DFT results

Au2Al (001) surface (Pnma), 13.3 Å thin film / PET-OMat-S (machine-learned potential) / surface formation energy 0.95 J m-2
Nb2RuSi2 (P4/mbm), (100) surface, 12.1 Å film / PET-MAD-S 1.6 (machine-learned potential) / surface formation energy 2.71 J m-2
Sc2HfPd3Ge3 (010) surface (Amm2), 5.8 Å thin film / vdW-DF3-opt2 (remark: doubtful: it includes the strain energy of another functional's geometry) / surface formation energy 1.93 J m-2
Hf4GeC2P (P-6m2), (11-20) surface, 8.3 Å film / DFT (PBEsol) / surface formation energy 2.45 J m-2
Au2Pd3Sn2 (C2/m), (001) surface, 6.5 Å film / r2SCAN meta-GGA / surface formation energy 0.90 J m-2
UReB4 (Cmmm), (010) surface, 4.6 Å film / SevenNet-0 (machine-learned potential) / surface formation energy 2.04 J m-2
BaGdO2 (11-20) surface (R-3m), 7.1 Å thin film / DFT (PBEsol) / surface formation energy 1.07 J m-2
K2TlBr3 (010) surface (Immm), 9.8 Å thin film / PET-OMat-S (machine-learned potential) / surface formation energy 0.09 J m-2
ScIrCoGa (110) surface (F-43m), 10.7 Å thin film / PET-OMat-S (machine-learned potential) / surface formation energy 1.60 J m-2
Ba2Cu3O5 (010) surface (Immm), 5.9 Å thin film / r2SCAN meta-GGA / surface formation energy 0.91 J m-2
Fe5CoNi4 (110) surface (P4/mmm), 3.5 Å thin film / HSE06 hybrid DFT (remark: doubtful: it includes the strain energy of another functional's geometry) / surface formation energy 1.95 J m-2
V3S4 (C2/m), (110) surface, 6.1 Å film / PET-OMat-S (machine-learned potential) (remark: not the ground state) / surface formation energy 0.84 J m-2
Hf3ZrCo2 (Pmc21), (110) surface, 7.6 Å film / r2SCAN meta-GGA / surface formation energy 2.21 J m-2
TaVMoC2 (11-20) surface (R3m), 7.6 Å thin film / optB88-vdW (remark: doubtful: it includes the strain energy of another functional's geometry) / surface formation energy 3.28 J m-2
TaPd2Cu (110) surface (P4/mmm), 4.0 Å thin film / EAM (force field) / surface formation energy 1.65 J m-2
LaAuSn (11-20) surface (P6_3mc), 7.1 Å thin film / r2SCAN meta-GGA (remark: doubtful: it includes the strain energy of another functional's geometry) / surface formation energy 1.10 J m-2
ordered In0.5Al0.5Se (100) surface (C2/c), 12.0 Å thin film / DFT-LDA (remark: doubtful: it includes the strain energy of another functional's geometry) / surface formation energy 0.17 J m-2
Mg4Zn3 (0001) surface (P6_3/m), 4.6 Å thin film / r2SCAN+D3(BJ)-ATM / surface formation energy 0.86 J m-2
LaCoAl (010) surface (P2_1/c), 8.8 Å thin film / SevenNet-l3i5 (machine-learned potential) / surface formation energy 1.03 J m-2
cubic titanium trialuminide (111) surface, 11.4 Å thin film / BLYP (remark: doubtful: it includes the strain energy of another functional's geometry) / surface formation energy 0.38 J m-2
ScHf5C6 (010) surface (C2/m), 9.8 Å thin film / r2SCAN+SOC (remark: doubtful: it includes the strain energy of another functional's geometry) / surface formation energy 3.73 J m-2
Pt4PdZn5 (P4/mmm), (101) surface, 11.2 Å film / PET-MAD-S 1.6 (machine-learned potential) / surface formation energy 1.82 J m-2
HfTi2N2 (010) surface (Immm), 6.1 Å thin film / DFT (PBEsol) / surface formation energy 2.03 J m-2
Cu2SiTe3 (010) surface (Cc), 18.7 Å thin film / HISS (remark: doubtful: it includes the strain energy of another functional's geometry) / surface formation energy 0.58 J m-2
LaCoPdSb2 (110) surface (P4/nmm), 9.0 Å thin film / HSE12s (remark: doubtful: it includes the strain energy of another functional's geometry) / surface formation energy 1.04 J m-2
Hf4ZrC2N3 (I4mm), (110) surface, 9.1 Å film / HSE06 hybrid DFT (remark: doubtful: it includes the strain energy of another functional's geometry) / surface formation energy 1.56 J m-2
Ni6SnTeSe (100) surface (I4mm), 5.6 Å thin film / r2SCAN meta-GGA (remark: doubtful: the cells may differ in a second way, such as a distortion that only some of them made, so their differences needn't come from the stated change) / surface formation energy 1.00 J m-2
yttrium trifluoride (YF3) (P-3c1), (0001) surface plane, 6.9 Å thin film / AM05 (remark: doubtful: it includes the strain energy of another functional's geometry) / surface formation energy 0.52 J m-2
V3W6Cr2 (C2/m), (110) surface, 8.5 Å film / PET-OMat-S (machine-learned potential) / surface formation energy 3.19 J m-2
WCo2Pt (100) surface (I-4m2), 9.1 Å thin film / EAM (force field) / surface formation energy 2.35 J m-2
MgZnSe2 (Pna21), (010) surface, 8.2 Å film / GAM (remark: doubtful: it includes the strain energy of another functional's geometry) / surface formation energy 0.31 J m-2
Y6Al2N (111) surface (Fm-3m), 16.4 Å thin film / DFT (PBEsol) / surface formation energy 1.16 J m-2